Simulation summary

Crystal  Space group  System  Method  Remark  Result
amorphous In-Ga-Zn oxide (In:Ga:Zn = 1:1:2)  -  O atom (bonded to 1 In, 1 Ga and 1 Zn; 1.95 Å from the defect) at interstitial H (charge +1; as a hydroxyl; nearest metals Ga at 2.3 Å, Zn at 2.4 Å, Ga at 2.7 Å, Zn at 2.9 Å and Ga at 3.6 Å)  LAK on r2SCAN geometries  such values missed their lab check; a learned potential made the glass  ¹⁷O quadrupole coupling constant (C_Q) -3.56 MHz
Ti(N(CH3)2)3Cp adsorbed on Si-terminated C49-TiSi2(021) (axes a < c < b)  -  -  detailed balance with unit sticking on r2SCAN+rVV10//rev-vdW-DF2  the same calculation in rev-vdW-DF2 missed its lab check on binding energies  log10 k_des(200 °C) in s⁻¹ 6.9; log10 k_des(300 °C) in s⁻¹ 9.2; log10 k_des(400 °C) in s⁻¹ 10.9
the reaction SiCl2OH* → SiCl2* + OH* on Si-terminated tetragonal MoSi2(112)  -  -  RPBE//rev-vdW-DF2  -  energy barrier for the surface reaction from the adsorbed initial state 0.02 eV
Ag₃Sb  #59  r2SCAN structure, axes a < c < b  PBEsol + Boltzmann transport with a constant relaxation time  the same calculation in r2SCAN missed its lab check on Hall coefficients for a constant mean free path; a component's sign depends on the scattering that is assumed  weak-field ordinary Hall coefficient at 295 K with the magnetic field along the a axis -6.55 ×10⁻¹⁰ m³/C; normal Hall coefficient at 295 K (low field along b, negative for n-type conduction) -0.535 ×10⁻¹⁰ m³/C; ordinary weak-field Hall coefficient at 295 K with the field along the c axis (negative for electron-like carriers) -1.98 ×10⁻¹⁰ m³/C; ordinary Hall coefficient R_0 in the weak-field limit at 295 K, averaged over directions (negative for electron-like carriers) -3.02 ×10⁻¹⁰ m³/C
Os on Mo's site in free-standing monolayer 2H-MoSe2  -  -  r2SCAN+rVV10+SOC  such values missed their lab check  E(-1/0) - E_VBM 1.56 eV; E_CBM - E(-1/0) -0.10 eV; ε(0/-1) − E_vac -3.92 eV
second transition structure in the reaction where H₃PO₄ cleaves the Si–N bond of Si(NHSiH₃)F₂–NHSiH₃ (a molecular model of silicon nitride) in water  -  3 further explicit waters, etchant at 1 mol/L, associative path; at this point: 2 H transfers  B3LYP-D4/C-PCM  -  silicon–nitrogen separation along the bond to the leaving group 1.788 Å; imag. freq. (abs. value) 568 1/cm
the reaction SiHCl3* → SiHCl2* + Cl* on Ru/Si-terminated CsCl-type RuSi(110)  -  -  r2SCAN+rVV10//rev-vdW-DF2  the same calculation in rev-vdW-DF2 missed its lab check; it probably has a faster way to split; DFT didn't follow the whole path  energy barrier for the surface reaction from the adsorbed initial state 0.69 eV; transition-state energy relative to the gas-phase reactant 0.17 eV
the gas-phase dissociative electron attachment e⁻ + As(CF3)2 → As(CF3) + CF3⁻  -  -  PBE0-D3(BJ)//ωB97X-D3(BJ)  not checked against measurements  0 K thermochemical limit for the reaction 0.88 eV
solid-phase InBr₃  -  layered structure, space group C2/m, 2 formula units per primitive cell  r2SCAN+rVV10//rev-vdW-DF2  the same calculation in rev-vdW-DF2 missed its lab check on differences between like compounds; melting and decomposition are ignored; the volume may be wrong, to judge by measurements  base-10 logarithm of the vapor pressure in Pa at 25 °C -11.0; base-10 logarithm of the vapor pressure in Pa at 200 °C -1.3; base-10 logarithm of the vapor pressure in Pa at 250 °C 0.3; base-10 logarithm of the vapor pressure in Pa at 300 °C 1.7; sublimation temperature at 1 Torr vapor pressure 590 K
Ir  #225  unsupported (110) film with a thickness of 1.09 nm, made, 8 atomic layers, with 9.5 N atoms/nm² adsorbed in an ordered layer on the top face, 300 K, current along [1-10]  PBEsol on rescaled r2SCAN geometries  not checked against measurements; for the clean film: a lower magnetic state may have been missed; for the clean film: functionals differ widely on its moments  ballistic conductance normalised by that of the bare film for the same transport direction 0.877
amorphous Al2O3 with 7.2 OH per nm²  -  reaction O-H* + HBpin → O-B(pin)* + H2 (HBpin = pinacolborane), 1.11 nm² cell, gas at 10 Pa  transition-state theory on ωB97M-V//r2SCAN+rVV10  r2SCAN+rVV10 missed its lab check on sticking probabilities; a higher saddle may lie on the way; includes a surface proton's move; one patch of a glass that a learned potential made; other bonds change too; the slab has a lower form  Arrhenius activation energy E_a with the adsorbed state as initial state, T = 250 °C 0.96 eV; log10 of the first-order rate constant for reaction of the adsorbed species, in s⁻¹, at 250 °C 3.3
Ru₂Si  #62  ruthenium self-interstitial, having pushed one Si off its site  LAK + defect scattering theory  not checked against measurements; less reliable, as a host atom has left its site; may depend on the cell's size  direction-averaged residual resistivity per atomic percent in the dilute limit 117 μΩ cm per at.%
low-density amorphous InGaZnO₄ (5.53 g/cm³)  -  O atom (bonded to 1 In, 1 Ga and 2 Zn; 3.24 Å from the defect) at interstitial H (charge -1; as H on metal; nearest metals Ga at 1.6 Å, Zn at 2.0 Å, Ga at 2.6 Å, Zn at 3.1 Å and In at 3.2 Å)  r2SCAN meta-GGA  not checked against measurements; a learned potential made the glass; usually not the lowest form at this charge; without the cell's charged background, about 0.2 eV higher per unit of positive charge; with the core hole its sign may differ  initial-state oxygen 1s core-electron binding energy minus its mean value in the film without defects -0.09 eV; initial-state O 1s core-level shift (CLS) from the same atom's binding energy in the pristine structure -0.18 eV
gas-phase reaction BF3 + H2O → BF2(OH) + HF  -  -  PBE0-D3(BJ)  not checked against measurements; the barrier from the reactants' complex may be much higher  enthalpy of activation at 298 K (one step, relative to separated reactants) 57.0 kJ/mol; entropic term ΔS‡ of the one-step barrier at 298 K and 1 bar, measured from separated reactants -142 J/(mol K)
gas-phase reaction Sr(NMe2)2 → Sr(NMe2) + NMe2  -  -  a collision-limit estimate on ωB97M(2)//PBE0-D3(BJ)  not checked against measurements  common logarithm of an upper bound on the high-pressure-limit rate constant in s⁻¹ at 200 °C -7.5; common logarithm of an upper bound on the high-pressure-limit rate constant in s⁻¹ at 300 °C -2.9; common logarithm of an upper bound on the high-pressure-limit rate constant in s⁻¹ at 400 °C 0.3
electron-impact ionization of [CuH]2(g) with fragmentation (ion: CuH⁺, neutral: CuH, outgoing electrons: 2)  -  -  B2GP-PLYP-D3(BJ)//ωB97X-D3(BJ)  not checked against measurements  0 K thermochemical limit for the reaction 11.36 eV